Formula; Symmetry; Case; Functional; Calculated minimum direct band gap [eV]; observed
2H-SnS2; P-3m1, no. 164; under biaxial strain of +0.5% in the (0001) plane; GW (G0W0 from PBE); 2.278; unstrained SnS2 (CdI2 type (C6), P-3m1): smallest direct gap 2.88 eV (direct transition, optical absorption)
AlGa3Sb4; P-43m, no. 215; -; HSE06@PBE; 0.959; -